First-principles data

Zn2InGa2 (P4/mbm); r2SCAN; cell volume per atom: 18.4 Å³/atom
BiCuNiO4 (Imma); r²SCAN+U; magnitude of the Ni spin magnetic moment with spin-orbit coupling: 1.69 μB
Li2CePrO2Te2 (P4mm); r2SCAN; net moment μ_net not counting the praseodymium 4f electrons: 0.00 μB per formula unit
Fe3Ni (Fm-3m); r²SCAN+SOC; spin magnetisation: 2.36 T
Rh6BSb2 (C2/m); r2SCAN; absorptive part of the interband relative permittivity at 3 eV: 16; absorptive part of the interband relative permittivity at 5 eV: 9.3
CsEuF3 (Pm-3m); HSE06; theoretical energy gap: 1.79 eV
Ba3AgBi2O9 (P-3m1); r2SCAN; cell volume per atom: 15.5 Å³/atom
Ti3TaFe2 (P4/mmm); r2SCAN; absorptive part of the interband relative permittivity at 0.5 eV: 57; absorptive part of the interband relative permittivity at 0.75 eV: 49; absorptive part of the interband relative permittivity at 1 eV: 43; absorptive part of the interband relative permittivity at 1.25 eV: 37; absorptive part of the interband relative permittivity at 1.5 eV: 28; absorptive part of the interband relative permittivity at 2 eV: 25